Computed values

| Crystal | Space group | Method | V/N [A^3/atom] |
|---|---|---|---|
| orthorhombic VNiAs | Pnma | PBE | 13.1 |
| La2PtAs2 | P63/mmc | r2SCAN | 25.4 |
| triclinic WICl | P-1 | r2SCAN+rVV10 | 27.6 |
| trigonal La₂SbI₂ | P-3m1 | r2SCAN+rVV10 | 39.3 |
| orthorhombic CaFe₂F₆ | Fddd | r2SCAN+U | 13.6 |
| monoclinic Gd₆ReC₃ | C2/m | r2SCAN | 22.7 |
| tetragonal Na₂PdS₆ | I4/m | r2SCAN+rVV10 | 21.9 |
| tetragonal Th(CO₃)₂ | P4₂/nmc | r2SCAN+rVV10 | 14.0 |